Calculated properties

Formula; Space group; Functional; Remark; Energy of mixing from FeNi3 and FePt3 in the Pm-3m structure [meV/atom]
FeNiPt2; P4/mmm, no. 123; BLYP; doubtful: it includes the strain energy of another functional's geometry; -50.59